Simulation summary

hexagonal B<sub>4</sub>Ir<sub>3</sub>Tm (P6<sub>3</sub>/m)
functional: DFT-PBE
cell volume per atom: 11.3 A^3/atom

tetragonal PSeTh (P4/nmm)
functional: DFT (r2SCAN)
cell volume per atom: 23.5 A^3/atom